First-principles data

- single Ti adatom on 3% biaxially tensile-strained Co(0001): RPBE distance to the closest Co atom at the energetically most favorable site 2.27 angstrom, zad − z_top(clean) at the lowest-energy site 1.67 angstrom, net Bader charge at the lowest-energy adsorption site 0.92 e, unsigned Hirshfeld spin moment of the adatom in its ground-state adsorption site 1.18 Bohr magnetons